Calculated properties

[transition-state theory on optB88-vdW//r2SCAN+rVV10 (no better than guessing on published processes)] bare W(110) surface relative to amorphous SiO₂ with 4.1 OH nm⁻², initial uptake of triisobutylaluminium with no inhibitor, precursor at 10 Pa (remark: r2SCAN+rVV10 missed its lab check on sticking probabilities; first steps on ideal surfaces, not a film's selectivity; one patch of a glass that a learned potential made; the slab has a lower form; this approach missed its lab check on selectivity; uptake on W(110) may be too high): log10 of the relative uptake rate on W(110) versus SiO₂ at 150 °C = 0.0, log10 of the relative uptake rate on W(110) versus SiO₂ at 250 °C = 0.0, log10 of the relative uptake rate on W(110) versus SiO₂ at 350 °C = 0.0